Calculated properties

Calculations on AsAuCs₂ in Cmcm, orthorhombic (under an applied pressure of 2 GPa) with PBEsol yield a V/N of 32 Å3/atom. With SevenNet-0 (machine-learned potential), we obtain for Lu₂O₆TiZn in R3̄, rhombohedral a frequency of the lowest Γ-point optical mode (negative values denote imaginary frequencies) of 108.4 1/cm. Calculations on IrLaP in P6₃/mmc, hexagonal with SCAN yield a computed Eg of 0.0 eV. In experiments on IrLaP (I41md), the band gap is 0 eV (a metal, no gap). Calculations on C₃MoN₃Nb₅ in P3m1, trigonal with PET-OMAD-S (machine-learned potential) yield a V/N of 11 Å3/atom. Calculations on CK₄N₄Si in C2/m, monoclinic with PET-OMat-S (machine-learned potential) yield an elastic Debye temperature θD of 285.1 K. Calculations on SrAgPO4 in I-4 with r2SCAN+D3(BJ) yield a frequency of the lowest Γ-point optical mode (negative values denote imaginary frequencies) of 22.29 1/cm, an orientationally averaged electronic relative permittivity εr,∞ of 2.652, a zero-frequency electronic refractive index (directional average) of 1.629 and a ne − no of -0.027. Calculations on Mo₂PtTi₃ in P4/mmm, tetragonal (under an applied pressure of 6 GPa) with HSE06 yield a frequency of the lowest Γ-point optical mode (negative values denote imaginary frequencies) of 60.40 1/cm. Calculations on indium phosphate in I4₁/amd, tetragonal with vdW-DF (remark: doubtful) yield a hole effective mass mh* harmonically averaged over directions of 2.908 m_e. Calculations on Zr6InGa2N3 in C2/m with r2SCAN (remark: without LO-TO splitting) yield a highest optical phonon frequency at Γ of 515 1/cm. Calculations on PSc₂Se in P6₃/mmc, hexagonal with WC yield a V/N of 19 Å3/atom. Calculations on SnTi₅ in Cmmm, orthorhombic with GAM yield an E_f of -0.2 eV/atom. Calculations on Ba₂BrClH₂O₂ in P3m1, trigonal with PBEsol yield an E_f of -2.1 eV/atom. With vdW-DF, we obtain for Al₂Mg₂SeTe₄ in P3̄m1, trigonal a frequency of the lowest Γ-point optical mode (negative values denote imaginary frequencies) of 35.12 1/cm. With PBEsol, we obtain for BNbO₄ in F4̄3m, cubic (+2% equibiaxial strain in (001)) an E_strain of 5.237 meV per atom and a mean biaxial stress (tension positive) of 2.301 GPa. Calculations on Ga₃Ir₂Ti₃ in P6̄2m, hexagonal (at the lattice parameters of Ti₃Co₂Ga₃) with HSE06 (remark: without LO-TO splitting) yield a highest optical phonon frequency at Γ of 383 1/cm. Calculations on Ge3SiO8 in Cmmm with HSE06 yield a computed Eg of 4.5 eV.